CrSBr (chromium sulfur bromide) (Pmmn, orthorhombic), two-dimensional (2D) nanosheet, 2 monolayers
functional: rSCAN
electron affinity: 5.55 eV

Rb2PdHgI6 (I4/mmm, tetragonal)
functional: PBE
mean electron effective mass: 0.40 m_e

Ti4CN (I-4m2, tetragonal), (100) face, 4.2 Å thick layer
functional: r2SCAN
calculated band gap: 0.00 eV

MgZn2As2P4 (P-42m, tetragonal)
functional: PBEsol
remark: doubtful: it includes the strain energy of another functional's geometry
formation energy: 0.11 eV/atom

B20 RhSi (P213), Ga substituting for Si, 1 in 16
functional: PET-MAD-S 1.6 (machine-learned potential)
substitution energy: 0.03 eV

InGaAl2P4 (Pm, monoclinic), Pb_In, 1 of 4 replaced
functional: r²SCAN+D3(BJ)
remark: doubtful: it includes the strain energy of another functional's geometry
substitution energy: 1.95 eV

SiC3 (Cc)
functional: PBE
formation energy: 0.65 eV/atom

TaNbSe2Te2 (P-6m2, hexagonal), Ga_Nb, 1 of 4 replaced
functional: SevenNet-0 (machine-learned potential)
remark: doubtful: it includes the strain energy of another functional's geometry
substitution energy: 2.28 eV

FeNiB2 (C2/m), neutral N interstitial, 24-atom cell
functional: PBEsol
largest shift of a host atom: 0.321 Å

phenacite-type germanium(IV) nitride, (0001) face, 7.7 Å thick layer
functional: PBEsol
electron affinity: 5.14 eV

CuGaO2 (Pna21), neutral Ga vacancy, 32-atom cell
functional: PBEsol
largest spin moment on one atom: 0.341 μB

spinel CdGa2O4 (Fd-3m), neutral Cd vacancy, 28-atom cell
functional: PBE
net spin moment of the cell: 2 μB
largest spin moment on one atom: 0.431 μB